According to LDA on r2SCAN+rVV10 geometries, a free-standing (001) film of 6 cation layers cut from tetragonal (P42/nmc) ZrO2 (indexed on a 3.6 × 3.6 × 5.2 Å cell, with 3 H2O taken up on each face per 26 Å² cell) (remark: not checked against measurements; the film left that phase as it relaxed, and what it became depends on the search) has an excess energy per surface area (mean of both faces, relative to the crystal and free H2O at 0 K) of -1.026 J/m² and an energy relative to the bulk monoclinic (P21/c) phase and free H2O at 0 K of -221.2 meV per cation.
According to LDA on r2SCAN+rVV10 geometries, a free-standing (101) film of 8 cation layers cut from polar orthorhombic (Pca21) HfO2 (polar axis c, with 1 × (3 O replaced by 2 N) on each face per 36 Å² cell, faces named by its polarization as cut) (remark: not checked against measurements; the film left that phase as it relaxed, and what it became depends on the search) has an excess energy per surface area (mean of both faces, relative to the crystal and free NH3 and H2O at 0 K) of 3.980 J/m², an energy relative to the bulk monoclinic (P21/c) phase and free NH3 and H2O at 0 K of 1178.7 meV per cation, an energy change from the bare film (per 3 O replaced by 2 N, taking up NH3 and giving off H2O, negative if favorable) of 4.029 eV and a vacuum level at the polarization's positive face minus that at its negative face of 0.01 eV.
At the LDA on r2SCAN+rVV10 geometries level, a free-standing (101) film of 8 cation layers cut from polar orthorhombic (Pca21) Hf0.5Zr0.5O2 (polar axis c, Hf and Zr in alternate planes, with 3 × (O replaced by 2 F) on each face per 37 Å² cell) (remark: not checked against measurements; includes the effect of the field from its faces' net charge) shows an excess energy per surface area (mean of both faces, relative to the crystal and free HF and H2O at 0 K) of -0.883 J/m², an energy relative to the bulk monoclinic (P21/c) phase and free HF and H2O at 0 K of -210.1 meV per cation and an energy change from the bare film (per O replaced by 2 F, taking up HF and giving off H2O, negative if favorable) of -2.250 eV.